Computed values

compound & case & functional & remark & result \\
\hline
amorphous HfO2 with 6.7 OH/nm² & reaction [C6H6N]* + GaMe3 → Me* + [C6H6N]GaMe2 (GaMe3 = trimethylgallium) at a full inhibitor layer of aniline (bound by aniline + OH* → C6H6N* + H2O; 4.2 per nm²), less one molecule per cell,, 1.19 nm² cell & HSE06-D3(BJ)//r2SCAN+rVV10 & not checked against measurements; from a constrained structure, not a true saddle; one patch of a glass that a learned potential made; the products lie above the transition state & apparent barrier (transition state vs. separated reactants) 0.56 eV \\
amorphous SiO2 with 4.1 OH/nm² & reaction [C2H3O2]* + CoCp(CO)2 → [C2H3O2]Co(C5H5)(CO)* + CO (CoCp(CO)2 = dicarbonyl(cyclopentadienyl)cobalt) at a full inhibitor layer of acetic acid (bound by AcOH + OH* → C2H3O2* + H2O; 3.4 per nm²), less one molecule per cell,, 1.45 nm² cell & rev-vdW-DF2//r2SCAN+rVV10 & not checked against measurements; one patch of a glass that a learned potential made; the slab has a lower form & reaction energy from the separated reactants to the adsorbed products 1.03 eV \\
clean (100) surface of TiN & reaction [C3H7O]* + MoO2Cl2 → Cl* + [C3H7O]MoO2Cl at a full inhibitor layer of isopropanol (bound by iPrOH → C3H7O* + ½ H2; 5.0 per nm²), less one molecule per cell,, 1.78 nm² cell, gas at 10 Pa & transition-state theory on optB88-vdW//r2SCAN+rVV10 & not checked against measurements; in the adsorbed product the ligand only bridges to the surface; with estimated vibrations & log10(k_rev/s⁻¹) at 400 °C 12.8 \\
Mo(110) with a (2×1) array of threefold-coordinated O adatoms at a coverage of 0.5 ML & tetrakis(ethylmethylamido)hafnium adsorbed, 1.12 nm² cell & transition-state theory on optB88-vdW//r2SCAN+rVV10 & not checked against measurements; crowded by its periodic images & Arrhenius activation energy of molecular desorption at 250 °C 2.54 eV; base-10 logarithm of the rate constant for desorption of the intact molecule in s⁻¹ at 150 °C -6.1; base-10 logarithm of the rate constant for desorption of the intact molecule in s⁻¹ at 250 °C -0.3; base-10 logarithm of the rate constant for desorption of the intact molecule in s⁻¹ at 350 °C 3.6; base-10 logarithm of the rate constant for desorption of the intact molecule in s⁻¹ at 450 °C 6.4 \\
clean ruthenium (0001) surface & reaction C8H17S* + H2O → OctSH + OH* at a full inhibitor layer of 1-octanethiol (bound by OctSH → C8H17S* + ½ H2; 5.7 per nm²), 1.57 nm² cell & r2SCAN+rVV10 & - & Bader charge of the reacting S atom at the transition state -0.18 e; Bader charge of the reacting O atom at the transition state -1.13 e; Bader charge of the reacting H atom at the transition state 0.19 e \\
W(110) with a (2×1) array of threefold-coordinated O adatoms at a coverage of 0.5 ML & reaction [C6H6N]* + HfCl4 → Cl* + [C6H6N]HfCl3* at a full inhibitor layer of aniline (bound by aniline → C6H6N* + ½ H2; 3.5 per nm²), less one molecule per cell,, 1.70 nm² cell & rev-vdW-DF2//r2SCAN+rVV10 & not checked against measurements; from a constrained structure, not a true saddle & apparent barrier (transition state vs. separated reactants) -0.31 eV; activation barrier relative to the adsorbed state 0.31 eV \\
bare Cu(111) & bis(cyclopentadienyl)dimethylhafnium adsorbed on a full inhibitor layer of butanethiol (bound by BuSH → C4H9S* + ½ H2; 6.1 per nm²), less one molecule per cell,, 1.48 nm² cell & optB88-vdW//r2SCAN+rVV10 & not checked against measurements & energy of molecular adsorption, with negative values meaning bound -0.80 eV \\
amorphous TiO2 with 4.1 OH/nm² & reaction O-[C5H13O2Si]* + HfCl4 → O-HfCl3* + [C5H13O2Si]Cl* at a full inhibitor layer of trimethoxy(propyl)silane (bound by Si(nPr)(OMe)3 + H* → SiC5H13O2* + CH4O; 2.0 per nm²), 1.46 nm² cell, gas at 10 Pa & transition-state theory on rev-vdW-DF2//r2SCAN+rVV10 & not checked against measurements; from a constrained structure, not a true saddle; one patch of a glass that a learned potential made; the product can fall back, so it assumes a further step that takes 1 s; the top may be a constrained point on the way into the layer; with estimated vibrations & log10 of the net rate per site in s⁻¹ at 150 °C, for this reaction in the absence of competing ones -9.0; log10 of the net rate per site in s⁻¹ at 250 °C, for this reaction in the absence of competing ones -9.2; log10 of the net rate per site in s⁻¹ at 350 °C, for this reaction in the absence of competing ones -9.9 \\